First-principles data

ethylcyclopentadienyl (EtCp) adlayer on Rh(100), slab cell with a surface area of 1.16 nm² by optB88-vdW//rev-vdW-DF2 (remark: not checked against measurements) -> mean formation energy per adsorbate (0.9 per nm², against CH4(g) and H2(g)) 4.24 eV, mean formation energy per adsorbate (1.7 per nm², against CH4(g) and H2(g)) 4.27 eV, mean formation energy per adsorbate (2.6 per nm², against CH4(g) and H2(g)) 4.48 eV, mean formation energy per adsorbate (3.4 per nm², against CH4(g) and H2(g)) 4.87 eV